With MACE-MPA-0 (machine-learned potential), we obtain for C1 Ge1 Si2(100) surface (space group Pmn2₁, No. 31) (8.4 Å thick film) a surface energy of 1.04 J/m².
With PET-OMAD-S (machine-learned potential), we obtain for C2 Nb1 Sc1(112̄0) surface (space group R3̄m, No. 166) (6.3 Å thick film) a surface energy of 3.00 J/m².
With GGA-PBEsol, we obtain for ordered PbSe₀.₈Te₀.₂(110) surface (space group C2/m, No. 12) (8.2 Å thick film) a surface energy of 0.43 J/m².
Calculations on the (001) surface of Nb (space group Im-3m) (8.2 Å film) with GGA-PBEsol yield a surface energy of 2.60 J/m². Measurements on Nb (Im-3m) find a mean surface energy of 2.1 J/m² (high temperature, printed temperature unit doubtful).